Calculated properties

Within r²SCAN+rVV10, PbSnSSe [R3m] is found to have a cell volume per atom of 26.5 Å³ per atom. Within PET-OMat-S (machine-learned potential), SnSi8C [R3m] is found to have a bulk modulus of 81 GPa. Within r²SCAN, FePt₂Ni [P4/mmm] (+0.5% (001) biaxial strain) (remark: without LO-TO splitting) is found to have a highest-frequency Γ mode without LO–TO splitting of 229 cm-1. CaCuTeF [P4/nmm] was studied in r²SCAN, where its lowest optical-branch frequency at the BZ center (negative for an imaginary mode) equals 34.91 cm-1.